Calculated properties

AsCu2O4(001) surface in I41/amd was studied in r2SCAN meta-GGA, where its γ_surf equals 0.42 J/m².

B6NpO12 in C2/c was studied in HSE06 hybrid DFT, where its theoretical bandgap energy equals 3.56 eV.

FeTiTe in F-43m was studied in r²SCAN+rVV10, where its enthalpy of formation equals -0.44 eV/atom.

Within HSE06 hybrid DFT, Ge15O48OsTi8 in P1 is found to have a theoretical bandgap energy of 2.19 eV.

Within r2SCAN meta-GGA, the (321) surface of nickel copper zinc germanide Ni2Cu2Zn3Ge in Pn-3m (spin-unpolarized) is found to have a γ_surf of 1.38 J/m².

AgAlSe4Si in I-4 was studied in r²SCAN+rVV10, where its mass density equals 4.55 g/cc, its energy above the convex hull of competing phases equals 6 meV atom⁻¹ and its atomisation energy per atom equals 3.84 eV/atom.

Within r2SCAN meta-GGA, a neutral vacant Si site (VSi) in NSi in Pnnm (Si-rich) is found to have a defect formation energy of 7.39 eV.

Within r2SCAN meta-GGA, the (01-15) surface of neodymium nickel sulfide Nd2Ni2S in R-3m is found to have a WF of 3.16 eV.

the manganese aluminum chromium oxide Mn3Al4Cr2O12 in I41/amd was studied in r2SCAN meta-GGA, where its shear modulus G equals 77 GPa and its modulus of elasticity in tension equals 205 GPa.

Within r2SCAN meta-GGA, the copper indium aluminum oxide Cu7InAl6O14 in R-3 is found to have an incompressibility of 179 GPa.

Within r²SCAN+rVV10, AgGa6Br6Cl5 in P1 is found to have an enthalpy of formation of -0.89 eV/atom.

Within r2SCAN meta-GGA, Cs2Mg2W3O12 in P213 is found to have an incompressibility of 44 GPa.

Within HSE06 with spin-orbit coupling where it matters, over all directions, Al6Be8Ge2Mg3N16 in C2/m is found to have a CBM effective mass of 0.37 m_0.

Within r2SCAN meta-GGA, the (112) surface of nickel gallium silicide Ni2GaSi3 in P-4m2 (spin-unpolarized) is found to have a γ_surf of 1.47 J/m².

ordered IrSb1.5As1.5 in R-3 was studied in r²SCAN+rVV10, where its mass density equals 9.19 g/cc, its energy above the convex hull of competing phases equals 21 meV atom⁻¹ and its atomisation energy per atom equals 4.51 eV/atom.

Within r²SCAN+rVV10, SnGe17As2 in R3m is found to have a volume of 23.2 A^3/atom.